Calculated properties

Crystal; Space group; System; Theory; Remark; Result
pristine ruthenium (0001) substrate; -; O atom (bonded to C and Si) of intact adsorbed Si(nPr)(OMe)3, adsorption density 0.63 nm⁻²; r2SCAN ΔSCF on r2SCAN+rVV10 geometries; not checked against measurements; "core-level O 1s binding-energy shift (relative to O bonded to C and Si in gaseous Si(nPr)(OMe)3, after adding the adsorbate-free surface's work function) 0.39 eV; initial-state part of the O 1s shift (relative to O bonded to C and Si in gaseous Si(nPr)(OMe)3, after adding the adsorbate-free surface's work function) 1.94 eV; final-state (screening) part of the O 1s shift (relative to O bonded to C and Si in gaseous Si(nPr)(OMe)3, after adding the adsorbate-free surface's work function) -1.55 eV"
h-BN; P63/mmc; Mg on B's site, at the measured lattice, charge +1, spin 1, about C3v symmetry, nucleus: B with 3 N at 1.44 to 1.45 Å, 3.43 Å from the atom with the most spin, mean of 3 alike; hybrid DFT (HSE06); in a test radical the isotropic part was over 25% off the all-electron value; "¹¹B Fermi contact term A_iso 0.02 MHz; A_dip(¹¹B) (A∥ = A_iso + 2A_dip) 0.31 MHz"